First-principles data

r2SCAN predicts that orthorhombic Ce2YN3 [No. 71] has a magnetization M of 0.22 Bohr magnetons per atom.
r2SCAN+rVV10 gives Ag3TaF8 [C222] a calculated direct band gap of 1.94 eV and a calculated E_g (with SOC) of 1.89 eV.
r2SCAN gives monoclinic palladium antimonide (PdSb) [No. 11] a CIE L* of 86, a CIE a* of -1, a CIELAB yellow-blue coordinate b* of 5 and a CIELAB chroma of 5.
r2SCAN predicts that orthorhombic SmRhZn [No. 62] has an average partial charge on samarium by Bader partitioning of 1.45 e, an average partial charge on rhodium by Bader partitioning of -1.36 e and an average partial charge on zinc by Bader partitioning of -0.09 e.
r2SCAN predicts that Y12Co6Au [Im-3] has a 4d-projected electron count per Y site in the occupied bands of 2.1, an occupied Y 4d band center relative to the Fermi level of -1.48 eV, a 3d-projected electron count per Co site in the occupied bands of 7.9, an occupied Co 3d band center relative to the Fermi level of -1.77 eV, a 5d-projected electron count per Au site in the occupied bands of 9.6 and an occupied Au 5d band center relative to the Fermi level of -4.42 eV.
r2SCAN gives cubic Ta2NbMo [No. 225] (remark: metallic, and in good metals electrons carry most of the heat) a Wiedemann–Franz electronic thermal conductivity at 300 K of 64 W/mK, a ratio of bulk to shear moduli (K/G) of 4.23, a longitudinal elastic wave velocity (v_l) of 4.60 km/s, a shear wave velocity of 1.95 km/s, an average acoustic velocity of 2.21 km/s, a θ_Debye of 254 K and a minimum lattice contribution to the thermal conductivity of 0.71 W/mK.
r2SCAN gives tetragonal CaMgPd6 [No. 123] a mean atoms-in-molecules (AIM) basin volume for Ca of 11.3 Å³, a mean atoms-in-molecules (AIM) basin volume for Mg of 5.4 Å³ and a mean atoms-in-molecules (AIM) basin volume for Pd of 18.7 Å³.
r2SCAN predicts that tetragonal HfTa5B4 [No. 83] has an imaginary part of the interband dielectric function at 3 eV of 16 and an imaginary part of the interband dielectric function at 5 eV of 12.
r2SCAN gives monoclinic MgRh2Zn3 [No. 11] an unscreened Drude plasma frequency ħω_p of 4.25 eV, a minimum unscreened ħω_p over polarizations of 3.33 eV, a lowest plasmon frequency of 15.42 eV, a −ε′/ε″ (633 nm) of 0.25, a solar absorptance α_s (opaque) of 42 % and a luminous transmittance T_lum for a 10 nm thin film of 27 %.
r2SCAN predicts that tetragonal Ti3Nb [No. 139] has a DOS at E_F of 1.16 per eV per atom.
r2SCAN predicts that orthorhombic MoFe6Al5 [No. 71] has a magnetization M of 0.00 Bohr magnetons per atom.
r2SCAN+rVV10 gives C18H12F4 [P-1] a mean atoms-in-molecules (AIM) basin volume for C of 10.3 Å³, a mean atoms-in-molecules (AIM) basin volume for H of 6.7 Å³ and a mean atoms-in-molecules (AIM) basin volume for F of 15.8 Å³.
HSE06 gives triclinic C10H26Cl2N6NiO8 [No. 2] a calculated direct band gap of 4.63 eV.
r2SCAN+rVV10 predicts that monoclinic Tl3La2UTe6 [No. 12] has a formation enthalpy of -1.16 eV atom⁻¹.
r2SCAN gives rhombohedral Sr6Ga5N [No. 167] a bulk modulus of 38 GPa.
r2SCAN gives orthorhombic La2ZnO4 [No. 62] a conduction-band effective mass of 0.63 m_0.
r2SCAN predicts that orthorhombic AgAuIn2 [No. 38] has a resistivity × MFP, worst axis of 12.3 ×10⁻¹⁶ Ω m².
HSE06 gives RbKNiBr4 [P21/m] a calculated band gap of 3.43 eV.
r2SCAN+rVV10 gives tetragonal FrRbAu4P2 [No. 119] a nearest-neighbour bond length d(Au–P) of 2.32 Å, a nearest-neighbour bond length d(Rb–Au) of 3.79 Å and a nearest-neighbour bond length d(Fr–Au) of 3.82 Å.
r2SCAN predicts that monoclinic La8IrPt2 [No. 12] has a DOS at E_F of 0.91 per eV per atom.
r2SCAN predicts that rhombohedral Ho6NpO12 [No. 148] has a Np site magnetic moment without 4f moments of 1.02 Bohr magnetons.
r2SCAN gives Rh2Ga5 [C2/c] a zz component of the Rh electric-field-gradient tensor in its principal axis system of -2.92 ×10²¹ V/m² and an electric field gradient asymmetry η at the rhodium nucleus of 0.95.
r2SCAN+rVV10 shifted to the HSE06 gap predicts that rhombohedral Cs6HgCl8 [No. 148] has a long-wavelength limit of the optical refractive index n_∞ of 1.68, a high-frequency dielectric constant of 2.82, a real refractive index (589 nm) of 1.71, a static electronic birefringence of 0.000, a Δn at 589 nm of 0.001 and an Abbe coefficient of 35.
r2SCAN gives SrGa4Al3 [P4/mmm] a smallest aluminum–aluminum separation d_min of 2.60 Å, a smallest gallium–gallium separation d_min of 2.62 Å, a nearest-neighbour bond length d(Ga–Al) of 2.63 Å and a nearest-neighbour bond length d(Sr–Ga) of 3.42 Å.
HSE06 predicts that monoclinic BaSr2RuO6 [No. 14] has a calculated band gap of 1.13 eV.
r2SCAN predicts that monoclinic Mn2Zr3S8 [No. 12] has a conduction-band effective mass of 0.80 m_0.
r2SCAN predicts that monoclinic SrCaS6 [No. 5] has an electron DOS mass m_de of 1.0 m_0, a conduction band effective density of states N_c at 300 K of 2.5e+19 per cm³, an energy distance from the lowest conduction band to the next of 0.06 eV, a m_h* of 0.81 m_0, a hole DOS effective mass of 0.79 m_0 and a hole effective density of states (Nv) at 300 K of 1.8e+19 per cm³.
r2SCAN gives tetragonal La3TiIn12 [No. 123] a zz component of the Ti electric-field-gradient tensor in its principal axis system of -1.06 ×10²¹ V/m², an electric field gradient asymmetry η at the titanium nucleus of 0.00, a magnitude of the Ti quadrupole coupling constant of 6.30 MHz and a highest ν_NQR(Ti) of 1.35 MHz.
r2SCAN+U gives ScHfWO6 [P42nm] a mean atoms-in-molecules (AIM) basin volume for Sc of 8.4 Å³, a mean atoms-in-molecules (AIM) basin volume for Hf of 10.0 Å³, a mean atoms-in-molecules (AIM) basin volume for W of 9.8 Å³ and a mean atoms-in-molecules (AIM) basin volume for O of 13.3 Å³.
r2SCAN+rVV10 predicts that orthorhombic BaCa3Pt [No. 31] has a volume of 39.4 Å³ per atom.
r2SCAN predicts that orthorhombic Ca3Cu3Zn [No. 63] has a volume of 21.5 Å³ per atom.
r2SCAN+U predicts that TlCaUCl6 [P-31c] has a 3p-projected electron count per Cl site in the occupied bands of 5.5 and a barycentre of the filled part of the Cl 3p band referenced to the valence band edge E_v of -4.07 eV.